First-principles data

With PBEsol on HSE06 geometries, we obtain for Va_O–H_i in monoclinic ZrO2 (charge -2, spin 1/2, on the O site with 4 Zr at a mean 2.21 Å, about C1 symmetry, nucleus: Zr with 6 O at 2.08 to 2.27 Å, 3.44 Å from the atom with the most spin) (remark: hardly checked against measurements for such a metal; much of the isotropic part may be the PAW potential's error; the isotropic part is numerically unsure by about 3 MHz; the orbital term is left out, and may be large; the isotropic part lacks core polarization) an isotropic ⁹¹Zr hyperfine coupling a of -15.6 MHz.